Ca₂TiSiSe₂O₁₂ (space group #5)
functional: DFT-r2SCAN
mixing energy relative to CaTiSeO₆ and CaSiSeO₆ in the P312 structure: 5.695 meV per atom